Relaxed structures from a DFT study of the reaction F* + H* → HF (ligand's removal by adsorbed hydrogen; following HF → F* + H*) on bare Pt(111)

They can include metastable forms and reference structures, such as a clean host or a free molecule. Learned potentials proposed many of the starting structures, and made any amorphous part.

A slab (FHPt64), relaxed in r2SCAN+rVV10 with the first 32 atoms held:
66
Lattice="11.1024 0 0 -5.5512 9.615 0 0 0 22.5" pbc="T T F"
Pt 0 1.603 6
Pt 2.776 1.603 6
Pt 5.551 1.603 6
Pt 8.327 1.603 6
Pt -1.388 4.006 6
Pt 1.388 4.006 6
Pt 4.163 4.006 6
Pt 6.939 4.006 6
Pt -2.776 6.41 6
Pt 0 6.41 6
Pt 2.776 6.41 6
Pt 5.551 6.41 6
Pt -4.163 8.814 6
Pt -1.388 8.814 6
Pt 1.388 8.814 6
Pt 4.163 8.814 6
Pt 1.388 0.801 8.266
Pt 4.163 0.801 8.266
Pt 6.939 0.801 8.266
Pt 9.715 0.801 8.266
Pt 0 3.205 8.266
Pt 2.776 3.205 8.266
Pt 5.551 3.205 8.266
Pt 8.327 3.205 8.266
Pt -1.388 5.609 8.266
Pt 1.388 5.609 8.266
Pt 4.163 5.609 8.266
Pt 6.939 5.609 8.266
Pt -2.776 8.012 8.266
Pt 0 8.012 8.266
Pt 2.776 8.012 8.266
Pt 5.551 8.012 8.266
Pt 0.001 0 10.503
Pt 2.782 0 10.5
Pt 5.556 0.007 10.506
Pt 8.323 0.008 10.498
Pt -1.388 2.405 10.508
Pt 1.391 2.405 10.505
Pt 4.169 2.405 10.502
Pt 6.938 2.422 10.524
Pt -0.003 4.81 10.505
Pt 2.783 4.808 10.504
Pt 8.316 4.801 10.531
Pt -1.39 7.21 10.5
Pt 1.389 7.216 10.5
Pt 4.175 7.203 10.527
Pt 6.93 7.205 10.54
Pt 5.568 4.813 10.56
Pt 0.005 1.609 12.786
Pt 2.783 1.607 12.786
Pt 5.559 1.596 12.788
Pt 8.333 1.601 12.79
Pt -1.37 4.01 12.789
Pt 1.392 4.005 12.785
Pt 4.157 3.994 12.777
Pt -2.739 6.417 12.78
Pt 0.008 6.412 12.789
Pt 2.755 6.416 12.774
Pt -4.144 8.838 12.773
Pt -1.379 8.819 12.787
Pt 1.391 8.817 12.79
Pt 4.157 8.838 12.772
Pt 6.96 3.99 12.911
Pt 5.554 6.419 12.86
H 6.963 4 14.452
F 5.483 6.475 14.807

A slab (FHPt64), relaxed in r2SCAN+rVV10 with the first 32 atoms held:
66
Lattice="11.1024 0 0 -5.5512 9.615 0 0 0 22.5" pbc="T T F"
Pt 0 1.603 6
Pt 2.776 1.603 6
Pt 5.551 1.603 6
Pt 8.327 1.603 6
Pt -1.388 4.006 6
Pt 1.388 4.006 6
Pt 4.163 4.006 6
Pt 6.939 4.006 6
Pt -2.776 6.41 6
Pt 0 6.41 6
Pt 2.776 6.41 6
Pt 5.551 6.41 6
Pt -4.163 8.814 6
Pt -1.388 8.814 6
Pt 1.388 8.814 6
Pt 4.163 8.814 6
Pt 1.388 0.801 8.266
Pt 4.163 0.801 8.266
Pt 6.939 0.801 8.266
Pt 9.715 0.801 8.266
Pt 0 3.205 8.266
Pt 2.776 3.205 8.266
Pt 5.551 3.205 8.266
Pt 8.327 3.205 8.266
Pt -1.388 5.609 8.266
Pt 1.388 5.609 8.266
Pt 4.163 5.609 8.266
Pt 6.939 5.609 8.266
Pt -2.776 8.012 8.266
Pt 0 8.012 8.266
Pt 2.776 8.012 8.266
Pt 5.551 8.012 8.266
Pt 5.552 0 10.506
Pt 8.322 0.003 10.496
Pt -1.384 2.401 10.505
Pt 1.394 2.401 10.507
Pt 4.17 2.4 10.499
Pt 6.942 2.422 10.517
Pt -2.775 4.808 10.531
Pt 0.005 4.806 10.505
Pt 2.782 4.806 10.504
Pt -1.401 7.2 10.516
Pt 1.383 7.214 10.496
Pt 4.175 7.205 10.523
Pt 6.939 7.2 10.549
Pt -5.547 9.611 10.504
Pt -2.768 9.611 10.499
Pt 5.561 4.815 10.55
Pt 0.016 1.597 12.79
Pt 2.792 1.594 12.791
Pt 5.566 1.6 12.787
Pt 8.339 1.586 12.789
Pt -1.334 3.976 12.787
Pt 1.402 3.997 12.791
Pt 4.156 3.976 12.777
Pt 0.022 6.409 12.79
Pt 2.754 6.408 12.774
Pt 5.516 6.432 12.843
Pt -4.14 8.837 12.776
Pt -1.377 8.803 12.787
Pt 1.389 8.814 12.79
Pt 4.155 8.835 12.774
Pt 6.967 3.964 12.86
Pt -2.724 6.408 12.859
H 7.691 5.175 13.881
F 5.467 6.47 14.794

A slab (FHPt64), relaxed in r2SCAN+rVV10 with the first 32 atoms held:
66
Lattice="11.1024 0 0 -5.5512 9.615 0 0 0 22.5" pbc="T T F"
Pt 0 1.602 6
Pt 2.776 1.602 6
Pt 5.551 1.602 6
Pt 8.327 1.602 6
Pt -1.388 4.006 6
Pt 1.388 4.006 6
Pt 4.163 4.006 6
Pt 6.939 4.006 6
Pt -2.776 6.41 6
Pt 0 6.41 6
Pt 2.776 6.41 6
Pt 5.551 6.41 6
Pt -4.163 8.814 6
Pt -1.388 8.814 6
Pt 1.388 8.814 6
Pt 4.163 8.814 6
Pt 1.388 0.801 8.266
Pt 4.163 0.801 8.266
Pt 6.939 0.801 8.266
Pt 9.715 0.801 8.266
Pt 0 3.205 8.266
Pt 2.776 3.205 8.266
Pt 5.551 3.205 8.266
Pt 8.327 3.205 8.266
Pt -1.388 5.609 8.266
Pt 1.388 5.609 8.266
Pt 4.163 5.609 8.266
Pt 6.939 5.609 8.266
Pt -2.776 8.012 8.266
Pt 0 8.012 8.266
Pt 2.776 8.012 8.266
Pt 5.551 8.012 8.266
Pt 0 0.001 10.505
Pt 2.78 -0.001 10.498
Pt 5.551 0.015 10.516
Pt 1.389 2.405 10.504
Pt 4.169 2.404 10.518
Pt 6.933 2.405 10.518
Pt 9.713 2.405 10.504
Pt 0 4.81 10.503
Pt 2.784 4.802 10.511
Pt 5.551 4.815 10.55
Pt 8.318 4.801 10.511
Pt -1.386 7.216 10.498
Pt 1.385 7.216 10.498
Pt 4.172 7.205 10.533
Pt 6.931 7.204 10.533
Pt 2.771 9.614 10.498
Pt -0.001 1.608 12.791
Pt 2.752 1.592 12.788
Pt 5.55 1.559 12.839
Pt 8.349 1.591 12.787
Pt -1.377 4.006 12.789
Pt 1.376 4.007 12.789
Pt 4.111 4.009 12.817
Pt 6.991 4.008 12.818
Pt -2.745 6.415 12.775
Pt 0 6.411 12.791
Pt 2.744 6.415 12.775
Pt -4.148 8.835 12.776
Pt -1.386 8.813 12.791
Pt 1.384 8.813 12.791
Pt 4.148 8.835 12.776
Pt 5.551 6.438 12.85
H 5.554 3.201 13.671
F 5.554 6.448 14.8

A slab (FHPt64), relaxed in r2SCAN+rVV10 with the first 32 atoms held:
66
Lattice="11.1024 0 0 -5.5512 9.615 0 0 0 22.5" pbc="T T F"
Pt 0 1.603 6
Pt 2.776 1.603 6
Pt 5.551 1.603 6
Pt 8.327 1.603 6
Pt -1.388 4.006 6
Pt 1.388 4.006 6
Pt 4.163 4.006 6
Pt 6.939 4.006 6
Pt -2.776 6.41 6
Pt 0 6.41 6
Pt 2.776 6.41 6
Pt 5.551 6.41 6
Pt -4.163 8.814 6
Pt -1.388 8.814 6
Pt 1.388 8.814 6
Pt 4.163 8.814 6
Pt 1.388 0.801 8.266
Pt 4.163 0.801 8.266
Pt 6.939 0.801 8.266
Pt 9.715 0.801 8.266
Pt 0 3.205 8.266
Pt 2.776 3.205 8.266
Pt 5.551 3.205 8.266
Pt 8.327 3.205 8.266
Pt -1.388 5.609 8.266
Pt 1.388 5.609 8.266
Pt 4.163 5.609 8.266
Pt 6.939 5.609 8.266
Pt -2.776 8.012 8.266
Pt 0 8.012 8.266
Pt 2.776 8.012 8.266
Pt 5.551 8.012 8.266
Pt -1.387 2.403 10.506
Pt 1.389 2.404 10.505
Pt 4.162 2.414 10.512
Pt 6.937 2.416 10.536
Pt 0.001 4.812 10.499
Pt 2.779 4.813 10.518
Pt 5.556 4.805 10.548
Pt 8.317 4.805 10.533
Pt -1.383 7.211 10.498
Pt 1.4 7.205 10.516
Pt 4.161 7.207 10.518
Pt 6.929 7.207 10.511
Pt -5.551 9.613 10.504
Pt -2.773 9.614 10.503
Pt 0.003 9.612 10.498
Pt 2.772 9.613 10.499
Pt 0.005 1.6 12.792
Pt 2.77 1.593 12.789
Pt 5.539 1.574 12.776
Pt 8.337 1.579 12.778
Pt -1.362 4.009 12.777
Pt 1.367 3.992 12.788
Pt 4.138 3.961 12.818
Pt -2.756 6.435 12.774
Pt 0 6.413 12.791
Pt 2.737 6.433 12.839
Pt 5.578 6.455 12.817
Pt -4.158 8.824 12.789
Pt -1.388 8.814 12.791
Pt 1.385 8.813 12.792
Pt 4.165 8.84 12.789
Pt 6.964 3.991 12.851
H 4.165 5.607 13.67
F 6.966 4.016 14.8
